Calculated properties

- TeI (No. 164): vdW-DF-cx net magnetic moment μ 0.00 μB/atom
- Ba2HfSnO6 (No. 225): an independent-particle absorption spectrum (r2SCAN, shifted to HSE06's gap) birefringence Δn at 589 nm 0.000, 589 nm refractive index 2.02, theoretical offset of the absorption edge above Eg 0.38 eV